GGA-PBEsol gives the monoclinic BeHg2Zn (001) surface in P21 (thickness t = 6.3 Å) a surface formation energy of 0.48 J m⁻².